Calculated properties

[DFT (r2SCAN)] Au6 Ge1 Mg1 (I4/mmm, No. 139): average net Bader charge per Mg atom = 1.65 e, average net Bader charge per Au atom = -0.36 e, average net Bader charge per Ge atom = 0.49 e
[DFT (r2SCAN)] Y3Ir2Ge2 (Pbcm): atomic volume = 20.9 Å³/atom